Computed values

Within r2SCAN, an O atom (bonded to 3 In and 1 Ga; 2.67 Å from the defect) at an O vacancy (charge 0; the missing O was bonded to 3 In and 1 Ga; nearest metals In at 1.8 Å, In at 2.0 Å, In at 2.2 Å, Ga at 2.4 Å and Ga at 3.3 Å) in am-InGaZnO₄ (remark: not checked against measurements; a learned potential made the glass; with the core hole its sign may differ) is found to have an initial-state oxygen 1s core-electron binding energy minus its mean value in the film without defects of 0.58 eV and a defect-induced initial-state shift in the O 1s binding energy of the same atom of 0.21 eV.